Computed values

## LiBa4Pu3O12 (C2/m)
r2SCAN results
crystal density: 7.62 g/cm³